First-principles data

DFT-r2SCAN predicts that Ag2Ti7Cr2O19 (C2/m, No. 12) has a total magnetic moment per atom of 0.13 μ_B/atom.